Simulation summary

| formula | space group | system | method | remark | result |
|---|---|---|---|---|---|
| ZrSn3SSe7 | P1 | neutral S-on-Se antisite (site 1 of 7), 24-atom cell | r2SCAN+D3(BJ) | - | mean outward shift of the defect site's first shell of neighbours -0.012 Å; largest shift of a host atom 0.155 Å |
| In2AlAs3 | P63mc | (10-10) surface, 7.3 Å film | DFT (r2SCAN) | - | calculated smallest direct gap 1.317 eV |
| Bi3InS6 | Cm | P substituting for S (site 3 of 6), 1 in 18 | r2SCAN+D3(BJ) | - | lattice constant a 6.847 Å; lattice constant b 3.942 Å; lattice constant c 18.64 Å; mean distance from the doped site to its 3 nearest neighbours 2.702 Å; change in volume per atom -0.740 % |
| Be2SnSiAs4 | I-4 | Bi substituting for As, 12.5% Bi | DSH | - | calculated widest gap near the Fermi level 0.948 eV; calculated gap between filled and empty levels 0.948 eV |
| HgTl2F2 | I4/mmm | - | DFT (r2SCAN) | - | lattice constant a 4.203 Å; lattice constant c 14.12 Å |
| MnCo2 | Cmcm | - | PBEsol+SOC | - | density of states within about 0.2 eV of the Fermi level 1.192 states/eV per atom |
| La3Pd2Sn4 | C2/m | - | DFT (r2SCAN) | - | lattice constant a 11.70 Å; lattice constant b 4.711 Å; lattice constant c 9.041 Å |
| CaNiAl(010) slab | Pbcm | 3.7 Å film | DFT-LDA | - | work function 2.49 eV |
| Fe2Co5Si | Pbam | neutral V_Fe, 32-atom cell | DFT (PBEsol) | - | density of states within about 0.4 eV of the Fermi level 1.014 states/eV per atom; spin polarisation near the Fermi level -19.48 %; net spin moment of the cell 39.62 μB; largest spin moment on one atom 2.568 μB |
| Fr2ScInCl6 | Fm-3m | - | DFT (r2SCAN) | - | hole mass (harmonic mean over directions) 0.663 m_e |
| La8Rh5Ag | I-4 | Cu_Rh (site 2 of 2), 1 in 10 | DFT (r2SCAN) | - | density of states within about 0.4 eV of the Fermi level 0.710 states/eV per atom |
| Y4PdCu2Zn | - | (11-20) film, about 7 Å thick ({110} on the underlying cubic axes), with Au for the outermost Cu | DFT-LDA | - | calculated band gap 0.00 eV |
| Zn2SiO5 | Cm | Cu_Zn, 1 in 8 | DFT (PBEsol) | - | net spin moment of the cell 1 μB; largest spin moment on one atom 0.518 μB |
| ScAu8Ga2(001) slab | C2/m | 13.0 Å film | DFT (r2SCAN) | - | work function 4.38 eV |
| PbCdSnS3 | P3m1 | neutral Cd_Sn, 24-atom cell | hybrid DFT (HSE06) | - | mean outward shift of the defect site's first shell of neighbours -0.086 Å; largest shift of a host atom 0.088 Å |
| InGa7P2As6 | Cmm2 | neutral In_Ga (site 1 of 5), 32-atom cell | DFT (r2SCAN) | - | mean outward shift of the defect site's first shell of neighbours 0.128 Å; largest shift of a host atom 0.130 Å |
| CsCl2 | C2/m | - | hybrid DFT (HSE06) | - | calculated smallest direct gap 3.417 eV |
| RbLiRuF6(11-20) slab | P312 | 5.3 Å film | HSEsol | doubtful: the run may have ended in a false, metastable or unconverged electronic or spin state | ionization energy 7.66 eV |
| Ag7In3 | C2/m | - | r2SCAN+D3(BJ)-ATM | - | density of states within about 0.2 eV of the Fermi level 0.254 states/eV per atom |
| ZnGeN2(11-20) slab | R3m | 8.0 Å film | hybrid DFT (HSE06) | - | electron affinity 4.69 eV |
| Cd5Zn2S7 | Cm | neutral V_Zn (site 2 of 2), 28-atom cell | hybrid DFT (HSE06) | doubtful: the moment doesn't fit the electron count, so bands are partly filled on this k-mesh | calculated widest gap near the Fermi level 1.669 eV; calculated gap between filled and empty levels 0.000 eV; net spin moment of the cell 1.5 μB; largest spin moment on one atom 0.357 μB |
| K2SnBr4(100) slab | C2/m | 12.4 Å film | DFT (r2SCAN) | - | ionization energy 6.50 eV |
| Ca2RhIn3 | P63/mmc | (10-10) surface, 15.3 Å film | GAM | - | density of states within about 0.2 eV of the Fermi level 0.620 states/eV per atom |
| Ta2CoSi2(100) slab | C2/m | 8.4 Å film | DFT (PBEsol) | - | work function 4.36 eV |
| InGaPAs(010) slab | Pmm2 | 6.1 Å film | DFT (r2SCAN) | - | electron affinity 4.78 eV |
| SrAu4CuGa2 | R-3m | Ag_Cu, 1 in 4 | hybrid DFT (HSE06) | - | density of states within about 0.4 eV of the Fermi level 0.311 states/eV per atom |
| BiSbSeTe2 | R3m | - | hybrid DFT (HSE06) | - | calculated smallest direct gap 0.632 eV |
| matlockite-type BaFCl | - | - | hybrid DFT (HSE06) | - | calculated smallest direct gap 6.754 eV |
| Ti2ZnGe3 | - | slab cut parallel to the (110) plane, about 8 Å thick (on the ordered crystal's own axes), with Zr for the outermost Ti | DFT (r2SCAN) | - | density of states within about 0.2 eV of the Fermi level 0.446 states/eV per atom |
| CsTlF2 | C2/m | (001) surface, 10.8 Å film | hybrid DFT (HSE06) | - | calculated band gap 4.88 eV |
| hexagonal WC | - | In_W, 1 in 18 | DFT (PBEsol) | - | substitution energy 5.81 eV |
| Y3IrPd2Al3(10-10) slab | P-62m | 6.0 Å film | HISS | doubtful: it includes the strain energy of another functional's geometry | surface energy 1.32 J/m² |